- O vacancy in the vicinity of the a-In3GaZn2O8/a-Al2O3 interface, 1.2 Å into the amorphous Al2O3 from interface 1, at a site bonded to 3 Al: HSE06 (remark: one site in one model; this method missed its lab check) isotropic hyperfine coupling constant A_iso of the 27Al nucleus with the most spin density, charge state +1 417.8 MHz